Simulation summary

* Cu$_{2}$Au$_{6}$In (space group Immm): DFT-LDA (remark: doubtful: it includes the strain energy of another functional's geometry) energy relative to the composition-weighted average of Cu$_{8}$In and Au$_{8}$In in their I4/mmm forms -9.440 meV/atom